Computed values

Measurements on unstrained InSe (phase not stated) find a density of 5560 kg/m³. At the PBE+D3(BJ) level, monoclinic InSe (under biaxial strain of +0.75% in the (010) plane) shows a lattice constant a of 11.98 Å, a lattice constant b of 4.120 Å, a lattice constant c of 4.536 Å, a density of 6.149 g/cm³, a mean distance to the nearest neighbour of 2.700 Å and a shortest distance from In to its first shell of neighbours of 2.700 Å.
According to PBE+SOC, zinc-blende GaBi (remark: without LO-TO splitting) has a highest zone-center phonon of 171 cm⁻¹.
At the PBEsol+D3 level, K4CuP2 (R-3m) (remark: doubtful: it includes the strain energy of another functional's geometry) shows a formation energy of -0.24 eV per atom.
At the EAM (force field) level, Ni7Pd intermetallic (Fm-3m, cubic) shows a shear modulus (Hill average) of 75.49 GPa, a Young's modulus (Hill average) of 198.2 GPa, an elastic constant C11 of 234.3 GPa, an elastic constant C12 of 147.6 GPa, an elastic constant C44 of 109.4 GPa and a Poisson's ratio (Hill average) of 0.313.